Simulation summary

Crystal	Symmetry	Theory	Result
tetragonal MoTl$_{2}$SCl$_{5}$	I4mm	r2SCAN+U+rVV10	magnetic moment 0.00 μ_B/atom
orthorhombic CoCu$_{2}$HoRa$_{2}$O$_{7}$	Pmmm	r2SCAN+U	total magnetic moment without the 4f contribution 0.00 μB per formula unit